r²SCAN predicts that an O atom (bonded to 2 In and 1 Ga; 2.93 Å from the defect) at an O vacancy (charge 0; the missing O was bonded to 3 In and 1 Ga; nearest metals Ga at 1.7 Å, In at 2.0 Å, In at 2.5 Å, In at 2.7 Å and In at 3.2 Å) in amorphous In-Ga-O with In:Ga = 1:1 (remark: not checked against measurements; a learned potential made the glass; it may ionize in a larger cell; with the core hole its sign may differ) has an initial-state O 1s core-level binding energy shift relative to the O average in the defect-free film of -0.04 eV and a ΔE$_{B}$(O 1s, initial state) with respect to the same site in the defect-free cell of 0.12 eV.